{"formula": "In₃GaO₆", "sg": "R3", "case": "neutral In-on-Ga antisite defect (In_Ga), 40-atom supercell, referenced to the pure elements", "xc": "DFT (PBEsol)", "formation enthalpy [eV]": 0.8}
{"formula": "In2AlP2Sb", "sg": "P-3m1", "case": "neutral Al vacancy, 24-atom cell, from the pure elements", "xc": "DFT-LDA", "formation enthalpy [eV]": 2.2}
{"formula": "TaN", "sg": "P6̄m2", "case": "neutral B in an interstitial position (Bᵢ), -2.4% biaxial (0001) strain, 36-atom supercell, N-rich conditions", "xc": "DFT (PBE)", "remark": "doubtful: it includes the strain energy of another functional's geometry", "formation enthalpy [eV]": 6.6}
{"formula": "Sn3Ge3N8", "sg": "R3", "case": "neutral Ge interstitial, 28-atom cell, from the pure elements", "xc": "r2SCAN meta-GGA", "remark": "doubtful: it includes the strain energy of another functional's geometry", "formation enthalpy [eV]": 3.5}
{"formula": "Al₂Te₃", "sg": "R3", "case": "neutral Te vacancy (V_Te) (site 1 of 4), 30-atom supercell, Al-rich conditions", "xc": "r²SCAN+D3(BJ)", "formation enthalpy [eV]": 0.9}
{"formula": "TaWMo₂N₄", "sg": "P2/m", "case": "neutral Mo vacancy (V_Mo) (site 1 of 2), 32-atom supercell, referenced to the pure elements", "xc": "DFT (PBEsol)", "formation enthalpy [eV]": 0.7}
{"formula": "In₂TeSe", "sg": "P1", "case": "neutral Te vacancy (V_Te) (site 1 of 4), 32-atom supercell, referenced to the pure elements", "xc": "PBE+D3(BJ)", "formation enthalpy [eV]": 1.5}
{"formula": "Mg6LuSc", "sg": "P-6m2", "case": "neutral Mg vacancy (site 1 of 2), 24-atom cell, from the pure elements", "xc": "DFT (PBEsol)", "formation enthalpy [eV]": 1.5}
{"formula": "WNb₂", "sg": "P3̄m1", "case": "neutral H in an interstitial position (Hᵢ), biaxial ε∥ = +1% in (0001) ({111} in cubic indices), 27 atoms/cell, W-rich chemical potentials", "xc": "PET-MAD-S 1.6 (machine-learned potential)", "formation enthalpy [eV]": -0.2}
{"formula": "Zr₃S₄Se₂", "case": "neutral Zr vacancy (V_Zr) (site 2 of 2) in a sheet, 27-atom supercell, referenced to the pure elements", "xc": "MACE-MPA-0 (machine-learned potential)", "formation enthalpy [eV]": 7.6}
{"formula": "Ga₃PAs₂", "sg": "P3m1", "case": "neutral interstitial Ga (Gaᵢ), 24-atom supercell, referenced to the pure elements", "xc": "r²SCAN+D3(BJ)", "remark": "doubtful: it includes the strain energy of another functional's geometry", "formation enthalpy [eV]": 3.6}
{"formula": "GaAlNAs", "sg": "P3m1", "case": "neutral Al vacancy (V_Al), 36-atom supercell, referenced to the pure elements", "xc": "PET-OMat-S (machine-learned potential)", "formation enthalpy [eV]": 0.9}
{"formula": "TaWS₃Te", "sg": "P3m1", "case": "neutral W-on-S antisite defect (W_S) (site 2 of 3), 24-atom supercell, referenced to the pure elements", "xc": "PET-OMat-S (machine-learned potential)", "remark": "doubtful: it includes the strain energy of another functional's geometry", "formation enthalpy [eV]": 4.3}
{"formula": "InP", "case": "neutral In-on-P antisite defect (In_P), 32-atom supercell, In-rich conditions", "xc": "DFT (PBE)", "formation enthalpy [eV]": 2.2}
{"formula": "Al2InGa3Sb6", "sg": "Cm", "case": "neutral Sb-on-Ga antisite (site 2 of 2), 36-atom cell, from the pure elements", "xc": "DFT (PBEsol)", "formation enthalpy [eV]": 1.6}
{"formula": "Pb₂ZrTiO₆", "sg": "Imm2", "case": "neutral Ti-on-Zr antisite defect (Ti_Zr), 40-atom supercell, referenced to the pure elements", "xc": "DFT (PBEsol)", "remark": "doubtful: it includes the strain energy of another functional's geometry", "formation enthalpy [eV]": 1.1}